Calculated properties

ZrPtCuAl (F-43m) | r²SCAN | formation energy: -0.80 eV atom⁻¹
PbTaSbO6 (P-31c) | r²SCAN | average QTAIM charge of Pb: 1.56 e | average QTAIM charge of Ta: 3.01 e | average QTAIM charge of Sb: 3.06 e | average QTAIM charge of O: -1.27 e
LaMg5Ir2 (Immm) | r²SCAN | Re(ε) at 633 nm: -6.6 | ε″(633 nm): 14
Ca2Au3P (Pmm2) | r²SCAN | λ_dip (reflectance): 560 nm | reflectivity at the bottom of the spectral dip: 35 %
vasilite (Pd16S7) | r²SCAN (remark: metallic, and in good metals electrons carry most of the heat) | carrier thermal conductivity at 300 K according to the Wiedemann–Franz law: 3.8 W/m-K | bulk/shear modulus ratio: 4.15 | longitudinal elastic wave velocity (v_l): 4.64 km s⁻¹ | sound velocity v_T (shear mode): 1.98 km s⁻¹ | mean sound velocity v_m: 2.24 km s⁻¹ | characteristic Debye temperature Θ: 265 K | theoretical minimum κ_L: 0.76 W/m-K
BaPt4B (Pnma) | r²SCAN | bulk resistivity times mean free path along the axis where the product is largest: 57.7 ×10⁻¹⁶ Ω m²
C14H15N3S (P-1) | r2SCAN+rVV10 | C 2p electron count per atom (filled states): 2.8 | occupied C 2p band centre relative to the VBM: -5.03 eV | H 1s electron count per atom (filled states): 0.6 | occupied H 1s band centre relative to the VBM: -5.84 eV | N 2p electron count per atom (filled states): 3.5 | occupied N 2p band centre relative to the VBM: -5.67 eV
Ag5Ga4Sn (C2/m) | r²SCAN | electronic density of states at the Fermi level N(E_F): 0.32 per eV per atom
C26H20B2F8N8Pd (P-1) | r2SCAN+rVV10 | average QTAIM charge of Pd: 0.90 e | average QTAIM charge of B: 2.51 e | average QTAIM charge of C: 0.16 e | average QTAIM charge of N: -0.71 e | average QTAIM charge of H: 0.12 e | average QTAIM charge of F: -0.87 e
Mg2Ag3Ga2 (C2/m) | r²SCAN | volume: 18.6 Å³ per atom
lanthanum orthotellurate (P21/c) | r²SCAN | distance between the nearest tellurium and oxygen atoms: 1.91 Å | distance between the nearest lanthanum and oxygen atoms: 2.42 Å
C7H5ON (P-1) | r2SCAN+rVV10 | average QTAIM atomic volume of C: 10.5 Å³ | average QTAIM atomic volume of H: 5.5 Å³ | average QTAIM atomic volume of O: 17.4 Å³ | average QTAIM atomic volume of N: 21.6 Å³